First-principles data

At the DFT (r2SCAN) level, Y4CuGa12 [Im-3m] shows a ΔE_f of -0.54 eV per atom. According to DFT (r2SCAN), ErHg2In [Fm-3m] has a ΔE_f of -0.40 eV per atom. According to HSE06+D3, WMo2Se2S4 [P3m1] has a ΔE_f of -0.84 eV per atom. According to DFT (r2SCAN), Cs5BiMo4O16 [C2/c] has a ΔE_f of -2.19 eV per atom. At the r2SCAN+rVV10 level, Na10CaPdSc4In2O16 [P-1] shows a ΔE_f of -2.43 eV per atom. At the DFT (r2SCAN) level, Al2WN3 [P3m1] shows a ΔE_f of -0.89 eV per atom. According to DFT (r2SCAN), ZnSiS3 [P42/mnm] has a ΔE_f of -0.84 eV per atom. According to DFT (r2SCAN), YScTe2Se2 [P-1] has a ΔE_f of -1.52 eV per atom. At the r2SCAN+U level, NiPt3O6 [Pbam] shows a ΔE_f of -0.83 eV per atom. According to DFT (r2SCAN), Mn2Ni3Sb2 [Immm] has a ΔE_f of -0.14 eV per atom. At the r2SCAN+rVV10 level, Os2TaAl [Fm-3m] shows a ΔE_f of -0.64 eV per atom. According to DFT (r2SCAN), Ta2ZnGa5 [P-4m2] has a ΔE_f of -0.22 eV per atom. At the DFT (r2SCAN) level, Sr3Pd2S [Cmmm] shows a ΔE_f of -1.17 eV per atom. According to r2SCAN+U, Pt2TiO6 [Pmn2_1] has a ΔE_f of -1.57 eV per atom. At the DFT (r2SCAN) level, SmMg3Bi [P4/nmm] shows a ΔE_f of -0.38 eV per atom. According to r2SCAN+rVV10, monoclinic Cs2CdI4 [P2_1/m] has a ΔE_f of -1.35 eV per atom. At the r2SCAN+rVV10 level, ordered Sb2Te0.5Se2.5 [R-3m] shows a ΔE_f of -0.23 eV per atom. According to r2SCAN+rVV10, In2GeO2N2 [Imma] has a ΔE_f of -0.90 eV per atom. According to r2SCAN+rVV10, GaGe2SbTe6 [P312] has a ΔE_f of -0.13 eV per atom. At the r2SCANh level, Cu2SiSe3 [Cc] shows a ΔE_f of -0.41 eV per atom. At the DFT (r2SCAN) level, ordered KCdW0.75Mo0.25Te2Cl3 [R3] shows a ΔE_f of -1.11 eV per atom. According to r2SCAN+rVV10, NOF3 [R3m] has a ΔE_f of -0.59 eV per atom. According to DFT (r2SCAN), CaYMg2Sn2Bi2 [P4mm] has a ΔE_f of -0.54 eV per atom. At the optB86b-vdW level, (SF3)(BF4) [F23] shows a ΔE_f of -2.22 eV per atom. Experiment gives (SF3)(BF4) (phase not stated) a formation enthalpy of -2025 kJ/mol (298 K).